At the HSE06 level, an O vacancy with added N near the interface of amorphous Al2O3 on amorphous In3GaZn2O8 (0.4 Å into the amorphous Al2O3 from interface 2) (remark: one site in one model; a metastable level; this method missed its lab check) shows a (0/-1) charge transition level above the a-In3GaZn2O8 VBM of 1.31 eV.
According to HSE06, an O vacancy near the interface of amorphous HfO2 on amorphous In3GaZn2O8 (6.4 Å into the amorphous In3GaZn2O8 from interface 1, at a site bonded to 1 Ga + 2 In + 1 Zn) (remark: one site in one model; one charge is only metastable; the glass itself may hold the carrier; a lower structure may be missing; this method missed its lab check) has a (+2/0) charge transition level above the a-In3GaZn2O8 VBM of 2.84 eV, an Ec − E(+2/0), amorphous In3GaZn2O8 of -0.57 eV, a (+2/0) charge transition level above the a-HfO2 VBM of 3.00 eV and an Ec − E(+2/0), amorphous HfO2 of 2.56 eV.